AgPdAuF6 (space group P42nm) by r²SCAN -> ⟨q_Bader⟩(Ag) 0.94 e, ⟨q_Bader⟩(Pd) 1.71 e, ⟨q_Bader⟩(Au) 0.97 e, ⟨q_Bader⟩(F) -0.60 e
Zr2Co3Ge2 (space group R3m) by r²SCAN -> ⟨q_Bader⟩(Zr) 1.51 e, ⟨q_Bader⟩(Co) -0.61 e, ⟨q_Bader⟩(Ge) -0.60 e
Au2BiP2 (space group Cmcm) by r²SCAN -> ⟨q_Bader⟩(Au) -0.28 e, ⟨q_Bader⟩(Bi) 0.45 e, ⟨q_Bader⟩(P) 0.06 e
Ce2BiN (space group P4/nmm) by r²SCAN+rVV10 -> ⟨q_Bader⟩(Ce) 1.63 e, ⟨q_Bader⟩(Bi) -1.56 e, ⟨q_Bader⟩(N) -1.71 e
C16H24Cl4N2Pd (space group C2) by r²SCAN+rVV10 -> ⟨q_Bader⟩(N) -1.11 e, ⟨q_Bader⟩(H) 0.16 e, ⟨q_Bader⟩(Pd) 0.64 e, ⟨q_Bader⟩(C) 0.01 e, ⟨q_Bader⟩(Cl) -0.56 e
Tl2BaI4 (space group Cmmm) by r²SCAN+rVV10 -> ⟨q_Bader⟩(Tl) 0.58 e, ⟨q_Bader⟩(Ba) 1.50 e, ⟨q_Bader⟩(I) -0.67 e
Sc8C3O (space group R-3m) by r²SCAN -> ⟨q_Bader⟩(Sc) 1.39 e, ⟨q_Bader⟩(C) -2.37 e, ⟨q_Bader⟩(O) -1.56 e
Mg6Ir11B5 (space group Pmm2) by r²SCAN -> ⟨q_Bader⟩(Mg) 1.63 e, ⟨q_Bader⟩(Ir) -0.97 e, ⟨q_Bader⟩(B) 0.17 e